SeS (P1), P1 order with 33% unlike pairs
functional: optB86b-vdW
remark: doubtful: it includes the strain energy of another functional's geometry
E_form: -0.04 eV atom⁻¹

Mg2NiCu (No. 186)
functional: DFT (PBE)
E_form: -0.10 eV atom⁻¹